Calculated properties

B2GP-PLYP-D3(BJ)//ωB97X-D3(BJ) predicts that the gas-phase dissociation Zr(OMe)4 → Zr(OMe)3 + OCH3 (remark: not checked against measurements) has a bond dissociation energy at 0 K of 4.91 eV.

B2GP-PLYP-D3(BJ)//ωB97X-D3(BJ) gives the gas-phase dissociation Rh(dmae)2 → Rh(dmae) + dmae (dmae: 2-dimethylaminoethoxo) (remark: not checked against measurements; a ground state's spin is unsure) a bond dissociation energy at 0 K of 5.12 eV.

PBE0-D3(BJ)//ωB97X-D3(BJ) predicts that the gas-phase dissociation InCl(OiPr) → In(OiPr) + Cl (remark: not checked against measurements) has a bond dissociation energy at 0 K of 2.13 eV.

r2SCAN-D4//ωB97X-D3(BJ) gives the gas-phase dissociation Mo(O)MeCl → MoOCl + CH3 (remark: not checked against measurements) a bond dissociation energy at 0 K of 2.66 eV.

CCSD(T)//ωB97X-D3(BJ) predicts that Te(SiH₃)Cl(g) dissociating to TeCl(g) and SiH₃(g) (remark: not checked against measurements) has a bond dissociation energy at 0 K of 2.48 eV.

PBE0-D3(BJ)//ωB97X-D3(BJ) predicts that the gas-phase dissociation 1,3-C4H6 → CH2CHCCH2 + H (parent molecule: 1,3-butadiene) (remark: not checked against measurements) has a bond dissociation energy at 0 K of 4.03 eV.

PBE0-D3(BJ)//ωB97X-D3(BJ) predicts that cleavage of the PCl–H bond in gas-phase PHCl (remark: not checked against measurements) has a bond dissociation energy at 0 K of 2.96 eV.

r2SCAN-D4//ωB97X-D3(BJ) gives the gas-phase dissociation IrCp(CO)(PMe3) → IrCp(PMe3) + CO (remark: not checked against measurements) a bond dissociation energy at 0 K of 3.36 eV.

ωB97M-V//ωB97X-D3(BJ) gives the gas-phase dissociation Mo(C4H6)(CO)2 → Mo(CO)2 + 1,3-C4H6 (ligand: butadiene) (remark: not checked against measurements; a ground state's spin is unsure) a bond dissociation energy at 0 K of 2.97 eV.

ωB97M-V//ωB97X-D3(BJ) gives the gas-phase dissociation 4-CF3C6H4NH2 → C6H6N (SMILES Nc1cc[c]cc1) + CF3 (parent molecule: 4-(trifluoromethyl)aniline) (remark: not checked against measurements) a bond dissociation energy at 0 K of 4.95 eV.

PBE0-D3(BJ)//ωB97X-D3(BJ) predicts that the gas-phase dissociation W(CO)5(CNMe) → W(CO)4(CNMe) + CO (CNMe: methyl isocyanide) (remark: not checked against measurements) has a bond dissociation energy at 0 K of 2.05 eV.

CCSD(T)//ωB97X-D3(BJ) gives the gas-phase dissociation Hacnac → acnac + H (parent molecule: 4-methylamino-3-penten-2-one, acnac: the neutral radical of the 4-methylamino-3-penten-2-onato ligand) (remark: not checked against measurements) a bond dissociation energy at 0 K of 4.04 eV.

r2SCAN-D4//ωB97X-D3(BJ) predicts that MoF₂(OH)(g) dissociating to MoF₂(g) and OH(g) (remark: not checked against measurements) has a bond dissociation energy at 0 K of 4.40 eV.

B2GP-PLYP-D3(BJ)//ωB97X-D3(BJ) predicts that cleavage of the CHBr₂–H bond in gas-phase CH₂Br₂ (remark: not checked against measurements) has a bond dissociation energy at 0 K of 4.04 eV.

CCSD(T)//ωB97X-D3(BJ) gives the gas-phase dissociation CH2(SiMe3)2 → (CH3)2SiCH2Si(CH3)3 + CH3 (parent molecule: bis(trimethylsilyl)methane) (remark: not checked against measurements) a bond dissociation energy at 0 K of 3.92 eV.

PBE0-D3(BJ)//ωB97X-D3(BJ) predicts that cleavage of the MoClI–O bond in gas-phase MoOClI (remark: not checked against measurements) has a bond dissociation energy at 0 K of 6.40 eV.

PBE0-D3(BJ)//ωB97X-D3(BJ) predicts that the gas-phase dissociation SiHMe2Cl → SiHMeCl + CH3 (remark: not checked against measurements) has a bond dissociation energy at 0 K of 3.79 eV.

B2GP-PLYP-D3(BJ)//ωB97X-D3(BJ) gives the gas-phase dissociation AsH2(OMe) → AsH(OMe) + H (remark: not checked against measurements) a bond dissociation energy at 0 K of 2.88 eV.

PBE0-D3(BJ)//ωB97X-D3(BJ) predicts that cleavage of the NbI₄–I bond in gas-phase NbI₅ (remark: not checked against measurements) has a bond dissociation energy at 0 K of 1.43 eV.

B2GP-PLYP-D3(BJ)//ωB97X-D3(BJ) predicts that the gas-phase dissociation 2-C5F8 → CF3CCCF2 + CF3 (parent molecule: octafluoro-2-pentyne) (remark: not checked against measurements) has a bond dissociation energy at 0 K of 3.56 eV.

ωB97M-V//ωB97X-D3(BJ) gives the gas-phase dissociation Zn(OMe) → Zn + OCH3 (remark: not checked against measurements) a bond dissociation energy at 0 K of 1.06 eV.

ωB97M-V//ωB97X-D3(BJ) predicts that cleavage of the TiO–Cl bond in gas-phase TiOCl (remark: not checked against measurements) has a bond dissociation energy at 0 K of 4.70 eV.

B2GP-PLYP-D3(BJ)//ωB97X-D3(BJ) gives the gas-phase dissociation LaCl3(SMe2) → LaCl2(SMe2) + Cl (remark: not checked against measurements) a bond dissociation energy at 0 K of 5.62 eV.

B2GP-PLYP-D3(BJ)//ωB97X-D3(BJ) predicts that the gas-phase dissociation Ga(PH3) → Ga + PH3 (remark: not checked against measurements) has a bond dissociation energy at 0 K of 0.25 eV.

CCSD(T)//ωB97X-D3(BJ) gives the gas-phase dissociation TeMe(CF3) → Te(CF3) + CH3 (remark: not checked against measurements) a bond dissociation energy at 0 K of 2.32 eV.

ωB97M-V//ωB97X-D3(BJ) predicts that the gas-phase dissociation PdMe → Pd + CH3 (remark: not checked against measurements) has a bond dissociation energy at 0 K of 1.66 eV.

PBE0-D3(BJ)//ωB97X-D3(BJ) gives the gas-phase dissociation nBuOH → CH2CH2OH + C2H5 (parent molecule: 1-butanol) (remark: not checked against measurements) a bond dissociation energy at 0 K of 3.59 eV.

B2GP-PLYP-D3(BJ)//ωB97X-D3(BJ) gives the gas-phase dissociation GaMe(OMe) → GaMe + OCH3 (remark: not checked against measurements) a bond dissociation energy at 0 K of 2.38 eV.

CCSD(T)//ωB97X-D3(BJ) gives the gas-phase dissociation Al(tBu)Cl2 → Al(tBu)Cl + Cl (remark: not checked against measurements) a bond dissociation energy at 0 K of 5.05 eV.

PBE0-D3(BJ)//ωB97X-D3(BJ) predicts that the gas-phase dissociation ZnCl(NEtMe) → Zn(NEtMe) + Cl (remark: not checked against measurements) has a bond dissociation energy at 0 K of 4.57 eV.

r2SCAN-D4//ωB97X-D3(BJ) predicts that cleavage of the GaH–Cl bond in gas-phase GaHCl (remark: not checked against measurements) has a bond dissociation energy at 0 K of 3.19 eV.

B2GP-PLYP-D3(BJ)//ωB97X-D3(BJ) predicts that Si(CF₃)F₂(g) dissociating to SiF₂(g) and CF₃(g) (remark: not checked against measurements) has a bond dissociation energy at 0 K of 1.40 eV.